Calculated properties

Calculations on one Cl atom replacing one O atom in a-InGaZnO4 cooled at a rate of 3 K ps⁻¹ (O site with d(O–Ga) = 1.87 Å, d(O–Zn) = 2.06 Å, d(O–In) = 2.12 Å in the defect-free cell) with r2SCAN meta-GGA (remark: a learned potential made the glass; not checked against measurements; one site in one model) yield a ΔE_rxn of O vacancy filling (½Cl2 reference, charge 0 → +1, EF = EC, negative when favored) of -2.82 eV and a ΔE_rxn of O vacancy filling (½Cl2 reference, charge +2 → +1, EF = EC, negative when favored) of -2.56 eV.